| crystal | case | theory | remark | C_Q(¹¹⁵In) [MHz] |
|---|---|---|---|---|
| a-InGaZnO4 obtained at a quenching rate of 270 K ps⁻¹ | In atom (bonded to 4 O and 1 H; to 5 O without the defect; 2.32 Å from the defect) at an O vacancy holding one H (charge +1; as H on metal; the missing O was bonded to 2 In and 1 Ga; nearest metals Ga at 1.9 Å, In at 2.3 Å, In at 2.6 Å, Zn at 2.8 Å and In at 3.1 Å) | LAK on r2SCAN geometries | such values missed their lab check, which had only other elements; a learned potential made the glass | 421 |